Calculated properties

At the r²SCAN level, LaZn4 (Cmcm) shows a volumetric mass density of 6.96 g/cm³, an E$_{compound}$ − E$_{competing}$ phases of -15 meV per atom, a cohesive energy of 2.33 eV/atom and a DOS at E$_{F}$ of 0.51 per eV per atom. According to r²SCAN, Cu1 Gd1 Mg2 (Cmcm) has a volumetric mass density of 5.14 g/cm³, an E$_{compound}$ − E$_{competing}$ phases of 7 meV per atom, a cohesive energy of 2.98 eV/atom and a DOS at E$_{F}$ of 0.48 per eV per atom. According to r²SCAN, Ba3(BO3)2 (R-3c) has a volumetric mass density of 4.98 g/cm³, an E$_{compound}$ − E$_{competing}$ phases of 7 meV per atom and a cohesive energy of 6.25 eV/atom. When ZnSnP2 (I-42d) is measured, the density is 4.527 g/cm³ (chalcopyrite, X-ray). At the r2SCAN+rVV10 level, chalcopyrite zinc tin diphosphide (I$\bar{4}$2d) shows a volumetric mass density of 4.57 g/cm³, an E$_{compound}$ − E$_{competing}$ phases of -31 meV per atom and a cohesive energy of 3.32 eV/atom.